Computed values

formula  symmetry  case  theory  remark  result
dissociative attachment process e + InCl(AsH3) → Cl⁻ + In(AsH3) in the gas phase  -  -  ωB97M-V//ωB97X-D3(BJ)  not checked against measurements  thermochemical reaction threshold ΔE(0 K) 0.97 eV
MoO(HCl)(NH2)Cl/β-Mo2N(001) (mixed Mo/N termination)  -  -  RPBE//rev-vdW-DF2  the same calculation in rev-vdW-DF2 missed its lab check; some starts fell apart, so it may be short-lived  E_form (ref. Mo(s), HCl(g), NH3(g), H2O(g), H2(g)) -2.10 eV
melt-quenched amorphous InGaZnO4 (quench rate 3 K/ps)  -  In atom (with a share of the trapped electrons; neighbours O at 2.08, 2.22 and 2.28 Å; nearest metal Zn at 2.75 Å; 3.24 Å from the defect) at interstitial H (charge -1; as a hydroxyl; nearest metals Zn at 2.5 Å, Zn at 2.6 Å, Ga at 2.7 Å, Zn at 2.8 Å and Ga at 3.2 Å)  LAK ΔSCF on r2SCAN geometries  not checked against measurements; a learned potential made the glass; metals trap two of the electrons, and in HSE06 such forms are almost never as stable as charge +1; includes a lasting rearrangement of the glass; without the cell's charged background, about 0.2 eV higher per unit of positive charge  ΔBE(In 3d) relative to the In mean in the defect-free film -0.19 eV
m-hafnium oxide  -  Be incorporated on the Hf sublattice  DD-RSH-CAM  -  double donor level (+2/+1) above E_v 1.67 eV; double donor level (+2/+1) below E_c 5.11 eV
N2/β-Si3N4(0001) with 6.0 F nm⁻² and 6.0 NH nm⁻²  -  molecularly adsorbed at 0.67 per nm²  r2SCAN+rVV10  not checked against measurements  E_ads (negative for stable adsorption) -0.16 eV
gas-phase dissociation GeMeEt → GeMe + C2H5  -  -  B2GP-PLYP-D3(BJ)//ωB97X-D3(BJ)  not checked against measurements  0 K bond dissociation energy 2.54 eV
CoSi2 (cobalt disilicide)  Fm-3m  Pt incorporated on the Co sublattice  optB86b-vdW on r2SCAN geometries  not checked against measurements  solution energy of Pt relative to bulk Pt and bulk Co 0.17 eV
bare anatase TiO2(101)  -  ordered monolayer of the carboxylic acid C5H10O2 (R-COOH → RCOO* + H*, R = butyl, H* on a surface anion), 2.58 molecules per nm², 1 per cell  rev-vdW-DF2  this kind of calculation missed its lab check  monolayer height, measured from the uncoated surface's highest atom to the molecules' highest atom with H omitted 3.6 Å
FeF⁻ + CO⁺ ion-pair channel of gas-phase FeF(CO) under electron impact  -  -  ωB97M-V//ωB97X-D3(BJ)  not checked against measurements  thermochemical reaction threshold ΔE(0 K) 13.90 eV
tetragonal (P42/nmc) HfO2:Be with Be at a cation-site fraction of 3.12% and compensating V_O at an O-site fraction of 1.56%  -  in-plane lattice fixed to the polar phase's (111) plane at +2% biaxial strain, most stable orientation of this phase, one Hf31BeO63 special quasirandom structure  r2SCAN+rVV10  the tetragonal cell is distorted, and is tetragonal only on average  crystal volume per cation-sublattice site 33.38 Å3; in-plane film stress, averaged over the two in-plane directions (tensile > 0) 2.9 GPa
loss of one Cl atom from adsorbed WOCl3 to the surface, forming WOCl2* and Cl*, on Si-terminated WSi2(112) in the tetragonal phase  -  -  rev-vdW-DF2  -  d_TS(W-Cl), breaking bond 2.89 Å; abs(ν_imag) at the TS, rigid slab 7 cm-1; net adsorbate charge at the transition state from Bader analysis -2.00 e; change in forward activation energy on including zero-point energy -0.02 eV
F_O in amorphous In-Ga oxide (In:Ga = 1:5)  -  site mean  r2SCAN meta-GGA  a learned potential made the glass; not checked against measurements  O vacancy filling energy relative to ½F2 (q = 0 empty, q = +1 filled, E_F at the CBM, negative if exothermic) -4.49 eV; O vacancy filling energy relative to ½F2 (q = +2 empty, q = +1 filled, E_F at the CBM, negative if exothermic) -4.94 eV